At the r2SCAN on HSE06 geometries level, the arsenic-beryllium pair (As_Ga–Be_Ga) in cubic GaAs (charge 0, spin 1/2, about Cs symmetry, nucleus: As with 1 Be at 2.29 Å, 2 Ga at 2.47 Å and 1 As at 2.54 Å, 4.31 Å from the atom with the most spin) (remark: the isotropic part lacks core polarization; in a test radical the isotropic part was over 25% off the all-electron value) shows an isotropic ⁷⁵As hyperfine coupling a of 90.6 MHz and an axial ⁷⁵As hyperfine coupling b (A∥ = a + 2b) of 63.6 MHz.